As2MnMo (space group Pmn21)
functional: r²SCAN
field gradient Vzz (Mo): 5.68 ×10²¹ V/m²
field gradient's asymmetry (Mo): 0.20
quadrupole coupling size (Mo): 3.02 MHz
highest NQR line (Mo): 0.899 MHz
field gradient Vzz (Mn): 1.88 ×10²¹ V/m²
field gradient's asymmetry (Mn): 0.37

La4S4Te3 (space group C2/m)
functional: r2SCAN+rVV10
bulk over shear modulus: 2.53
longitudinal sound speed: 3.85 km/s
transverse sound speed: 1.96 km/s
mean sound speed: 2.20 km/s
Debye temperature: 206 K
minimum lattice thermal conductivity: 0.43 W/(m K)

C3Mo4Nb2Zn3 (space group C2/c)
functional: r²SCAN
electrons per atom (filled shells, C 2p): 3.1
band centre from the Fermi level (filled shells, C 2p): -5.46 eV

FeGe2NiYb (space group I-4m2)
functional: r²SCAN
electrons per atom (filled shells, Yb 5d): 2.0
band centre from the Fermi level (filled shells, Yb 5d): -4.10 eV
electrons per atom (filled shells, Yb 4f): 13.7
band centre from the Fermi level (filled shells, Yb 4f): -0.32 eV
electrons per atom (filled shells, Fe 3d): 6.7
band centre from the Fermi level (filled shells, Fe 3d): -2.61 eV

IrSc6Sn2 (space group P-62m)
functional: r²SCAN
interband ε2 (3 eV): 12
interband ε2 (5 eV): 8.0

DyNi4Si (space group Cmmm)
functional: r²SCAN
nearest neighbours (Ni–Si): 2.34 Å
nearest neighbours (Dy–Ni): 2.76 Å

AsCeGd (space group I4/mmm)
functional: r²SCAN
field gradient Vzz (Gd): -3.29 ×10²¹ V/m²
field gradient's asymmetry (Gd): 0.06
quadrupole coupling size (Gd): 101 MHz
highest NQR line (Gd): 50.5 MHz
field gradient Vzz (As): 1.33 ×10²¹ V/m²
field gradient's asymmetry (As): 0.02

Mg3NbRh4 (space group Pmmm)
functional: r²SCAN
electrons per atom (filled shells, Nb 4d): 4.1
band centre from the Fermi level (filled shells, Nb 4d): -3.51 eV
electrons per atom (filled shells, Rh 4d): 8.6
band centre from the Fermi level (filled shells, Rh 4d): -2.48 eV

InPt2Zn (space group P4/mmm)
functional: r²SCAN
permittivity at 633 nm (ε1): -3.0
permittivity at 633 nm (ε2): 9.3

Ti4NbN4 (space group I4/m)
functional: r²SCAN
mean Bader charge (Ti): 1.64 e
mean Bader charge (Nb): 0.87 e
mean Bader charge (N): -1.86 e

MgRh4Y5 (space group P4/mmm)
functional: r²SCAN
formation energy: -0.72 eV per atom

AuCu4Ga3Y2 (space group P-4m2)
functional: r²SCAN
nearest neighbours (Cu–Ga): 2.35 Å
nearest neighbours (Cu–Au): 2.54 Å
nearest neighbours (Y–Cu): 3.10 Å

Cs3HfSc2Te6 (space group C2/m)
functional: r2SCAN+rVV10
volume: 34.8 Å³ per atom

BaCaSn (space group P63mc)
functional: r²SCAN
energy above hull: 93 meV/atom
cohesive energy: 3.19 eV/atom
density: 4.36 g/cm³
formation energy with spin-orbit coupling: -0.735 eV/atom

Mg6Pd16Si7 (space group Fm-3m)
functional: r²SCAN
colour CIELAB (L*): 82
colour CIELAB (a*): 1
colour CIELAB (b*): 10
colour CIELAB (C*): 10

MgMo2O10P2 (space group P1)
functional: HSE
sizes of the largest moments within atomic spheres (Mo): 1.41 μB
sizes of the largest moments within atomic spheres (O): 0.17 μB

CuO3P (space group Pbcm)
functional: HSE
calculated band gap: 3.37 eV

C6H8N4 (space group Pna21)
functional: r2SCAN+rVV10
distance to the next valence band: 0.00 eV

Ag2MnO4Zn (space group P2/m)
functional: r2SCAN+U
Neel temperature: 28 K
mean field temperature: 96 K
Curie Weiss temperature: 74 K
magnon bandwidth: 36 meV
fastest magnon speed: 2.0 km/s

barberiite (BF4H4N)
functional: HSE
calculated least direct gap: 10.31 eV
calculated band gap with spin-orbit coupling: 10.30 eV

In2S2Se (space group P-3m1)
functional: r2SCAN+rVV10
mean Bader basin volume (In): 16.1 Å³
mean Bader basin volume (Se): 27.7 Å³
mean Bader basin volume (S): 29.2 Å³

BaTe5 (space group Cmmm)
functional: HSE
calculated band gap with spin-orbit coupling: 0.00 eV

AsH4NO2 (space group P21/c)
functional: r2SCAN+rVV10
elastic constant (C44): 20.7 GPa
elastic constant (C55): 16.2 GPa
elastic constant (C66): 16.2 GPa
elastic constant (C15): 11.0 GPa
elastic constant (C25): 3.3 GPa
elastic constant (C35): 12.0 GPa

BeMnGa4Se8 (space group P-4)
functional: r2SCAN shifted to the HSE06 gap
refractive index at long wavelengths: 2.54
electronic permittivity: 6.47
refractive index at 589 nm: 2.73
birefringence at long wavelengths: 0.001
birefringence at 589 nm: 0.003
onset of direct absorption at 1 per μm: 2.73 eV